Computed values

- AgNiAsCl (#160): PET-OMAD-S (machine-learned potential) volume 17.3 Å³/atom